When interstitial C at the Σ5 (310)[001] symmetric tilt grain boundary in θ-CuAl2 (energetically preferred interstitial position, 0.91 nm² of boundary area per solute atom) is calculated with DFT-r2SCAN (remark: not checked against measurements), the interstitial segregation energy with respect to bulk CuAl2 (negative if segregation is exothermic) is -0.29 eV.